Computed values

- Au₄AgPd (C2/m, No. 12): PBEsol volume 16 Å3/atom
- ReMoVSe5Te (Cm), +3.6% shear strain between [010] and [100]: PET-OMat-S+D3(BJ) (machine-learned potential) energy difference ΔE with respect to the unstrained lattice 2.385 meV/atom, shear stress 1.054 GPa
- Hf5Se4 (I4/m): optB88-vdW volume 21 Å3/atom
- PdIn2 (I4/mcm): PBEsol (remark: doubtful) D(E) averaged from about 0.2 eV below to about 0.2 eV above E_F 0.370 states/eV per atom